First-principles data

Within r2SCAN+D3(BJ)-ATM, a neutral H interstitial in YSc4InN6 (P-3m1) (36-atom cell, from the pure elements) is found to have a formation energy E_f of 0.90 eV.
Within optB86b-vdW, a neutral V_Ta center (site 1 of 3) in triclinic NbTa3O10 (P1) (28-atom cell, from the pure elements) (remark: doubtful: it includes the strain energy of another functional's geometry) is found to have a formation energy E_f of 13.75 eV.
A neutral Hg_Pb center in orthorhombic Zn2HgPbTe4 (Pmm2) (32-atom cell, from the pure elements) was studied in SevenNet-l3i5+D3(BJ) (machine-learned potential), where its formation energy E_f equals -0.06 eV.
A neutral V_O center (site 3 of 6) in monoclinic Sn3ZnMgO8 (Cm) (26-atom cell, from the pure elements) was studied in r2SCAN+rVV10 (remark: doubtful: it includes the strain energy of another functional's geometry), where its formation energy E_f equals 4.23 eV.
A neutral V_Au center in rhombohedral AuRh3La2 (R-3m) (24-atom cell, from the pure elements) was studied in PBEsol, where its formation energy E_f equals 2.45 eV.
Within PBEsol, a neutral La_Ba center (site 2 of 2) in trigonal Sn2LaBa3O9 (P-3m1) (30-atom cell, from the pure elements) is found to have a formation energy E_f of -2.21 eV.
A neutral V_Pb center (site 1 of 4) in monoclinic SnCdPb6S8 (P2/m) (32-atom cell, from the pure elements) was studied in PET-MAD-S 1.6 (machine-learned potential), where its formation energy E_f equals 1.24 eV.
A neutral O_i center in orthorhombic Sn2PbCaO6 (Amm2) (30-atom cell, from the pure elements) was studied in r²SCAN, where its formation energy E_f equals 0.65 eV.
Within MACE-MPA-0 (machine-learned potential), a neutral V_Te center (site 1 of 2) in rhombohedral Bi3Y8SbTe4 (R-3m) (32-atom cell, from the pure elements) is found to have a formation energy E_f of 3.75 eV.
Within mBEEF, a neutral Cu_Al center in rhombohedral Al3Cu4 (R-3) (28-atom cell, Al-rich) (remark: doubtful: it includes the strain energy of another functional's geometry) is found to have a formation energy E_f of 0.53 eV.
Within r²SCAN, a neutral V_Se center (site 6 of 7) in monoclinic Pt2Ti2Se7Te (Pm) (24-atom cell, from the pure elements) (remark: doubtful: it includes the strain energy of another functional's geometry) is found to have a formation energy E_f of 1.75 eV.
A neutral Ba vacancy in AlB2-type BaGa2 (P6/mmm) (24-atom cell, Ba-rich) was studied in r2SCAN+SOC, where its formation energy E_f equals 3.29 eV.